Computed values

With HISS, we obtain for N_O in low-density a-InGaZnO₄ (4.75 g/cm³) (in place of an O atom that had three In nearest neighbors at 2.11, 2.14 and 2.26 Å) (remark: a learned potential made the glass; not checked against measurements, and a related check on crystals missed; a single hole may be bound too weakly; one site in one model) a charge-state transition level (1+/0) under the CBM of 1.59 eV, a charge-state transition level (0/1-) under the CBM of 0.68 eV, a charge-state transition level (1+/0) referenced to the VBM of 2.06 eV and a charge-state transition level (0/1-) referenced to the VBM of 2.96 eV.

Calculations on N on O's site in amorphous In-Ga-Zn oxide (In:Ga:Zn = 3:1:1) (at an O site originally bonded to Ga at 2.00 Å, In at 2.19 Å, In at 2.32 Å, In at 2.34 Å) with DD-PBE0 (remark: a learned potential made the glass; not checked against measurements, and a related check on crystals missed; one site in one model) yield a charge-state transition level (1+/1-) under the CBM of 1.12 eV and a charge-state transition level (1+/1-) referenced to the VBM of 2.05 eV.

Calculations on chlorine incorporated in place of oxygen in an amorphous oxide of In, Ga and Zn in the atomic ratio 10:1:1 (on O site, pre-defect bond distances 1.86 Å to Ga and 2.18/2.24/2.28 Å to In) with HISS (remark: a learned potential made the glass; not checked against measurements; one site in one model; the ion has left its site, so it's more like an interstitial near a neutral vacancy; includes a lasting rearrangement of the glass) yield a charge-state transition level (1+/1-) under the CBM of -0.20 eV.

With r2SCAN meta-GGA, we obtain for N on O's site in amorphous Ga2O3 (at an O site originally bonded to Ga at 1.84 Å, Ga at 1.84 Å, Ga at 1.91 Å) (remark: a learned potential made the glass; not checked against measurements, and a related check on crystals missed; a single hole may be bound too weakly; one site in one model; may include the glass's own relaxation) a charge-state transition level (1+/0) under the CBM of 2.25 eV, a charge-state transition level (0/1-) under the CBM of 1.18 eV, a charge-state transition level (1+/0) referenced to the VBM of 0.20 eV and a charge-state transition level (0/1-) referenced to the VBM of 1.28 eV.

With DD-PBE0, we obtain for O interstitial in amorphous In-Ga-Zn-O (In:Ga:Zn = 1:2:1) (at a site where it rests at charge 0 as a peroxide ion, with O bonded to Zn at 2.08 Å, Ga at 2.17 Å, In at 2.22 Å, and O bonded to Ga at 2.12 Å, In at 2.18 Å) (remark: a learned potential made the glass; not checked against measurements, and a related check on crystals missed; one site in one model) a charge-state transition level (0/2-) under the CBM of 1.72 eV and a charge-state transition level (0/2-) referenced to the VBM of 1.92 eV.

With HSE06 (relaxed in HSE06), we obtain for amorphous gallium zinc oxide (1:5 Ga:Zn) with one O replaced by N (at an O site with original Zn–O bond lengths of 1.89, 1.94, 1.96 and 2.19 Å) (remark: a learned potential made the glass; not checked against measurements, and a related check on crystals missed; one site in one model) a charge-state transition level (1+/0) under the CBM of 0.88 eV, a charge-state transition level (0/1-) under the CBM of 0.88 eV, a charge-state transition level (1+/1-) referenced to the VBM of 1.70 eV, a charge-state transition level (1+/0) referenced to the VBM of 1.71 eV and a charge-state transition level (0/1-) referenced to the VBM of 1.70 eV.

With DD-PBE0, we obtain for O_i in a-In-Ga-O (In:Ga = 2:1) (site relaxing to an O–O peroxide dimer in the 0 charge state, with neighbors Ga at 1.88 Å and In at 2.39 Å on one end, Ga at 1.90 Å and In at 2.23 Å on the other) (remark: a learned potential made the glass; not checked against measurements, and a related check on crystals missed; one site in one model) a charge-state transition level (0/2-) under the CBM of 1.10 eV and a charge-state transition level (0/2-) referenced to the VBM of 1.82 eV.

Calculations on amorphous indium zinc oxide (In:Zn = 1:3) with self-trapped holes forming a peroxide defect of charge +2 (localized within a few Å of a VBM O site, initial d(O–Zn) = 1.90, 1.92, 2.01, 2.06 Å) with DD-PBE0 (remark: a learned potential made the glass; not checked against measurements, and a related check on crystals missed; one site in one model) yield a charge-state transition level (2+/0) under the CBM of 1.85 eV and a charge-state transition level (2+/0) referenced to the VBM of 0.99 eV.

Calculations on interstitial O in amorphous In-Ga-Zn oxide (In:Ga:Zn = 2:3:1) (at a site where it rests at charge 0 as a peroxide ion, with O bonded to Ga at 1.97 Å, In at 2.33 Å, In at 2.58 Å, and O bonded to In at 2.29 Å, In at 2.43 Å) with HSE06 (relaxed in HSE06) (remark: a learned potential made the glass; not checked against measurements, and a related check on crystals missed; one site in one model) yield a charge-state transition level (0/1-) under the CBM of 0.97 eV, a charge-state transition level (1-/2-) under the CBM of 1.57 eV, a charge-state transition level (0/2-) referenced to the VBM of 1.63 eV, a charge-state transition level (0/1-) referenced to the VBM of 1.93 eV and a charge-state transition level (1-/2-) referenced to the VBM of 1.33 eV.

Calculations on Y-for-N substitution in a suspended h-BN monolayer with r2SCAN+rVV10 + SOC (remark: the same atoms are lower as another defect; the conduction band edge is a weakly bound state; its spin or shape changed in this method; such values missed their lab check) yield a charge-state transition level (1+/0) under the CBM of 3.54 eV.

With DD-PBE0, we obtain for an O vacancy in amorphous In-Ga-Zn oxide (In:Ga:Zn = 1:3:2) (168-atom sample no. 2) (remark: a learned potential made the glass; not checked against measurements; corrected for the glass's own relaxation) a CTL (+2/0) depth from the CBM, most stable site at each charge of 0.40 eV.

Calculations on amorphous indium zinc oxide (2:1 In:Zn) with one O replaced by N (on O site, pre-defect bond distances 2.09 Å to Zn and 2.15/2.17/2.21 Å to In) with r2SCAN meta-GGA (remark: a learned potential made the glass; not checked against measurements, and a related check on crystals missed; a single hole may be bound too weakly; one site in one model; in a larger cell the conduction band may take its electrons) yield a charge-state transition level (0/1-) under the CBM of 0.03 eV and a charge-state transition level (0/1-) referenced to the VBM of 0.68 eV.